compound & system & method & remark & mean number of Nb neighbours of Nb & average number of Ni neighbors per Nb atom & average number of Nb neighbors per Ni atom & mean number of Ni neighbours of Ni \\
\hline
amorphous phase of Ni60Nb40 & non-spin-polarized, neighbour cutoff = sum of covalent radii + 0.45 Å & DFT (r2SCAN) & a learned potential made the glass & 5.80 & 8.88 & 5.92 & 5.44 \\